At the HSE06 level, a neutral As-on-S antisite (As_S) (site 1 of 2) in Sc8As4S3 (No. 12) (vs. pure elements, 30 atoms/cell) (remark: doubtful: it includes the strain energy of another functional's geometry) shows a formation energy E_f of 0.88 eV.
According to HSE06@PBE, a sheet of Ga2SeS (R3m) (4 layers) has a computed band gap of 1.98 eV.